Calculated properties

According to SevenNet-l3i5 (machine-learned potential), CoPtF$_6$ in R$\bar{3}$ (+1.6% biaxial strain in the (10-10) plane, other dimensions held) has an E$_{strain}$ of 1.728 meV per atom and a half-trace of the in-plane stress tensor (compression negative) of 1.230 GPa.
According to DFT (PBEsol), Ag$_2$Al$_2$TeSe$_3$ in C2 (remark: doubtful) has an ε$_∞$ (isotropic average) of 7.887 and an orientationally averaged refractive index in the long-wavelength limit of 2.808.